First-principles data

rev-vdW-DF2 predicts that the band of the N-H stretch of NH bonded to N and Ru (one mode per cell) at the reacting site after the step O-Ru(EtCp)* + N2H4 → O-Ru(NHNH2)* + EtCpH (earlier: Ru(EtCp)(dmpd) binds at O-H and loses dmpd as Hdmpd; dmpd = 2,4-dimethylpentadienyl) on α-cristobalite SiO2(101) surface with 4.9 single silanol groups per nm² (A_cell = 1.6 nm²) (remark: the product may have lower forms) has an average length of the bonds undergoing the stretching vibration of 1.032 Å.

transition-state theory on r2SCAN+rVV10 with RPBE's prefactor predicts that isolated Co(ads) at step B (triangular microfacet) of Ni(111) (remark: this method missed its lab check on barriers; the adatom is metastable, as it's lower once it enters or rearranges the surface) has a per-path rate constant for adatom hopping on the terrace at 25 °C of 1.2e+11 s⁻¹.

one-shot HSE06 on r2SCAN+rVV10 orbitals and geometries predicts that a (0001) slab in vacuum with 7 cation layers cleaved from bulk wurtzite AlN (space group P6_3mc) (2×2 supercell, 3 OH⁻ added on the face P points toward and 3 H⁺ on the opposite face, 1 substitutional Sc_Al per 33 Å² in the middle layers) (remark: not checked against measurements; sensitive to the arrangement of H; the k-mesh can miss a band edge) has an ionization potential E_vac − E_VBM at the positively polarized surface of 6.02 eV, an IP on the negative side of the polarization of 4.22 eV, an electron affinity (positive polarization face) of 2.62 eV, an E_vac − E_CBM at the negative polar face of 0.82 eV and a calculated band-gap energy (counting any surface states) of 3.40 eV.

r2SCAN on HSE06 geometries gives In on Sn's site in rutile SnO2 [P42/mnm] (charge 0, spin 1/2, about Cs symmetry, nucleus: Sn with 6 O at 1.99 to 2.15 Å, 2.15 Å from the atom with the most spin) an integrated spin magnetization in the atom's Voronoi volume of -0.007 electrons.

r2SCAN + Kubo-Greenwood on PBEsol geometries predicts that randomly placed Cu atoms on Co sites in CoSi2 [Fm-3m] (12.1 per 100 lattice sites, or 36% of the Co sites, atoms at rest, averaged over directions) (remark: the extrapolation to zero broadening is over 20% unsure) has a residual electrical resistivity of 19.4 μΩ·cm and a ρ_res/c (c = defect concentration) of 1.6 μΩ cm per % of sites.

PBEsol ΔSCF on r2SCAN+rVV10 geometries gives a surface Hf atom (bonded to 7 O, and to Cl of the adsorbate; 3.3 Å below the adsorbate-free surface's top heavy atom) beside intact adsorbed SiMeCl3 on amorphous HfO2 with 6.7 OH groups/nm² (0.84 nm⁻² coverage) (remark: its lab check passed, but had no case like this; one small patch, and a learned potential made the glass; at best metastable, as a reacted form is lower; a bond of the surface opens; less sure for a transition metal in a compound) a XPS chemical shift of Hf 4f7/2 from the substrate component of 0.38 eV.

HSE06 on r2SCAN geometries predicts that silver diffusion via vacancies in zirconium diboride [P6/mmm] (on the Zr sublattice, in a pair with one Zr vacancy) (remark: not checked against measurements; a hybrid on so coarse a k-mesh is unreliable in a metal; activation energies built on it missed their lab check) has a barrier to migration parallel to the (001) plane of 4.77 eV.

HSE06 hybrid DFT gives F on O's site next to Y on Ge's site in alpha-quartz GeO2 [P3121] (charge -1, spin 1/2, about C1 symmetry, nucleus: O with 1 Ge at 1.69 Å and 1 Y at 2.09 Å, 3.38 Å from the atom with the most spin) (remark: this charge is never the stable one) a principal component of A(¹⁷O) with the smallest absolute value of -14.8 MHz, a ¹⁷O A-tensor eigenvalue of intermediate magnitude of -15.3 MHz, a ¹⁷O principal hyperfine coupling constant (largest in magnitude) of -18.8 MHz and a core contribution to the ¹⁷O Fermi contact term of 0.62 MHz.

r2SCAN molecular dynamics gives the recoil ejection of SiF3 from the surface of Si(111):H (1 H per top Si) + 5.2 HF/nm² (kick along the outward normal to the group SiF3 as a whole, which has 1 Si-Si bond to the surface and whose Si lies 1.13 Å below the highest atom, 1.15 nm² cell at 0 K, one trajectory after a recoil of 6.271 eV, the departing fragment being the kicked atoms with any ligands that hung on them, less any that have broken away) an E_kin,n of the outgoing fragment at 146.8 fs of 0.70 eV and an E_kin,n of the outgoing fragment at 191.8 fs of 0.32 eV.

optB88-vdW//rev-vdW-DF2 predicts that the reaction Rh(EtCp)(chd)* → Rh(cyclo[C(CHCH3)CHCHCHCH])(chd)* + H* on Rh(111) precovered with 7.6 CO per nm² (1.57 nm² cell, chd: 1,3-cyclohexadiene) (remark: the same calculation in rev-vdW-DF2 missed its lab check on clean surfaces' barriers) has an activation barrier relative to the adsorbed reactant of 0.58 eV and a change in transition-state energy from the clean surface, with both energies relative to the gas of -0.57 eV.

r2SCAN+rVV10 gives one Ne atom in glassy LaAlO3 (at one cell's bottleneck, in a ring of 2 Al, 2 La and 4 O atoms, centred 1.15 Å from the nearest atom of the undisturbed glass, closest contact Ne to O 2.33 Å) (remark: not checked against measurements; a learned potential made the glass; bonds of the glass change; the top is approximate, as no saddle converged) an overall permeation barrier along the optimal minimum-energy path (MEP) through the glass, referenced to the isolated gas species of 1.80 eV, a migration energy E_m (deepest site to the peak of the lowest-barrier path across the glass) of 1.46 eV and a permeation-barrier zero-point correction ΔE_ZPE of 0.04 eV.

r2SCAN meta-GGA predicts that a Zn atom (bonded to 4 O; 3.07 Å from the defect) at an O vacancy holding one H (charge -1; as H on metal; the missing O was bonded to 1 In and 3 Zn; nearest metals Zn at 1.9 Å, Zn at 2.0 Å, Zn at 2.1 Å, In at 2.2 Å and Zn at 3.1 Å) in amorphous ternary oxide containing indium and zinc in a mole ratio of 1 to 3 (remark: such values missed their lab check; a learned potential made the glass; it may ionize in a larger cell; metals trap two of the electrons, and in HSE06 such forms are almost never as stable as charge +1) has a ⁶⁷Zn NQCC (C_Q) of 10.9 MHz and a quadrupolar asymmetry parameter η_Q of 0.86.

r2SCAN+rVV10 gives a shorted capacitor of polar (Pca21) Hf0.5Zr0.5O2 (001) between Mo(110) electrodes (8 cation planes thick, ordered alloy, bcc Mo strained to fit the film, abrupt single-domain model, polarization counted from cubic fluorite, with Zr in place of all the outermost cations at its top interface, polarized away from the top interface, at the interface that the polarization points toward) (remark: not checked against measurements; the film reconstructed here) an areal density of contacts between zirconium in the film and molybdenum in the electrode of 13.9 per nm², a minimum d(Zr–Mo) across the interface (film Zr, electrode Mo) of 2.81 Å and a mean contact distance between the film's zirconium and the electrode's molybdenum atoms of 3.19 Å.

PBE0-D3(BJ)/SMD//B3LYP-D4 predicts that the aqueous cleavage of the Si-N bond of SiCl(OH)2-NHSiH3 (a cluster model of nitride with leftover Cl) by HF with H3PO4 (extra explicit H2O: 3, etchant: 1 mol/L, preassociated, mechanism: associative) (remark: this method missed its lab check; the change with temperature is unreliable; ωB97M-V's Si-N barriers are far below those from measured etch rates) has a log10 of the pseudo-first-order Eyring rate constant per bond in s⁻¹ at 80 °C and 1 mol/L preassociated etchant of 3.7 and a log10 of the pseudo-first-order Eyring rate constant per bond in s⁻¹ at 160 °C and 1 mol/L preassociated etchant of 3.4.

HISS gives V_O near the Al2O3/GaAs(001) interface (As-terminated GaAs) (located 1.8 Å into the amorphous Al2O3 film from interface 1, the upper As-terminated (001) GaAs surface, bonded to 3 Al atoms) (remark: one site in one model; shallow levels aren't counted) a defect charge q stable over the whole GaAs bandgap of 0.00 e.

binary-encounter-Bethe (BEB) theory on G0W0 levels//ωB97X-D3(BJ) gives gaseous TaMeCl4 (name: tetrachloro(methyl)tantalum) (remark: not checked against measurements) a total electron ionization (EI) cross-section maximum of 21.3 Å² and an electron kinetic energy at the ionisation cross-section peak (E_peak) of 69 eV.

optB88-vdW//rev-vdW-DF2 predicts that the reaction Al(N(CH3)2)2(iPr-amd)* → Al(N(CH3)2)(iPr-amd)* + N(CH3)2* on Al-terminated Ni2Al3(10-11) (iPr-amd: N,N'-diisopropylacetamidinate) (remark: the same calculation in rev-vdW-DF2 missed its lab check) has an activation barrier relative to the adsorbed reactant of 0.40 eV and an apparent activation energy relative to the gas-phase reactant of -2.21 eV.

HSE06 on r2SCAN geometries gives an H atom (neighbours Ga at 1.66 Å (which has 3 O), Zn at 1.76 Å (3 O); nearest O at 2.64 and 2.77 Å) at an O vacancy holding one H (charge +1; as H on metal; the missing O was bonded to 1 Ga and 2 Zn; nearest metals Ga at 1.7 Å, Zn at 1.9 Å, Zn at 3.3 Å, Zn at 3.3 Å and Ga at 3.3 Å) in amorphous Ga-Zn oxide (Ga:Zn = 1:2) (remark: such values missed their lab check, which had only other elements; a learned potential made the glass) a C_Q(²H) of 0.083 MHz and a quadrupolar asymmetry parameter η_Q of 0.12.

LAK on r2SCAN geometries gives a Zn atom (bonded to 4 O; 3.32 Å from the defect) at an O vacancy holding one H (charge -1; as H on metal; the missing O was bonded to 2 In and 2 Zn; nearest metals Zn at 2.0 Å, In at 2.0 Å, Zn at 2.2 Å, In at 2.4 Å and Zn at 3.1 Å) in amorphous 5:1:6 indium-gallium-zinc oxide (remark: such values missed their lab check; a learned potential made the glass; it may ionize in a larger cell; metals trap two of the electrons, and in HSE06 such forms are almost never as stable as charge +1) a ⁶⁷Zn NQCC (C_Q) of -11.0 MHz.

HSE06 hybrid DFT gives a pair made of a phosphorus dopant on a silicon site and a vacant silicon site in 4H-silicon carbide [P6_3mc] (ground-state structure at each charge state q) (remark: not checked against measurements) a lowest principal elastic dipole moment at charge -1 and E_F = E_v (positive sign: defect expands the lattice) of -1.7 eV, an intermediate principal value of the force dipole tensor (elastic dipole, positive for dilation of the crystal) in the -1 charge state, E_F at the valence band top of -0.4 eV and a highest principal component of the elastic dipole tensor, P_max (charge state -1, Fermi level at the valence band maximum, positive for expansion of the host) of 4.3 eV.

HSE06 on r2SCAN geometries gives an In atom (bonded to 6 O; 3.97 Å from the defect) at interstitial H (charge -1; as a hydroxyl; nearest metals In at 2.5 Å, In at 2.7 Å, In at 2.8 Å, Ga at 2.8 Å and Ga at 2.9 Å) in amorphous 10:1:1 indium-gallium-zinc oxide (remark: such values missed their lab check, which had only other elements; a learned potential made the glass; it may ionize in a larger cell; metals trap two of the electrons, and in HSE06 such forms are almost never as stable as charge +1) a ¹¹⁵In quadrupolar coupling constant C_Q of -207 MHz.

r2SCAN meta-GGA gives an O atom (bonded to 4 In; to 3 In and 1 Ga without the defect; 3.07 Å from the defect) at an O vacancy with one H 2.3 Å away (charge -1; as H on metal; the missing O was bonded to 4 In; the metals nearest to the vacant site are Ga at 1.6 Å, In at 2.2 Å, In at 2.3 Å, In at 2.6 Å and In at 3.7 Å) in amorphous ternary oxide containing indium and gallium in a mole ratio of 3 to 1 (remark: not checked against measurements; a learned potential made the glass; it may ionize in a larger cell; metals trap two of the electrons, and in HSE06 such forms are almost never as stable as charge +1; without the cell's charged background, about 0.2 eV higher per unit of positive charge; with the core hole its sign may differ) an O 1s binding energy shift in the initial-state approximation, relative to the O mean in the pristine film of -0.17 eV and a defect-induced initial-state shift in the O 1s binding energy of the same atom of -0.20 eV.

r2SCAN+rVV10 gives the etch step (*Ge)(*GeH)2Ge(NH2) + H2O(g) → (*Ge)(*GeH)Ge(NH2)(OH) + *GeH2 (H2O breaking the Ge-Ge chain bond) on H-Ge(110) surface with each top Ge atom singly terminated (1.36 nm² slab model) a ZPE correction to E_a (adsorbed state → TS) of -0.10 eV, a zero-point energy difference, transition state minus isolated reactants of -0.02 eV, a vibrational zero-point correction to ΔE_ads of the unreacted molecule of 0.08 eV and a ZPE correction to ΔE_rxn (product relative to separated reactants) of 0.04 eV.

rev-vdW-DF2 predicts that surface-mediated loss of the CH3CH(CH3)O ligand, Ti(CH3CH(CH3)O)* → Ti* + CH3CH(CH3)O*, on Si/Ti-terminated Ti5Si3(0001) (remark: this method puts whole depositions too far uphill; the program warned about an electronic state) has an energy change of the surface reaction, each species adsorbed on its own of -0.49 eV.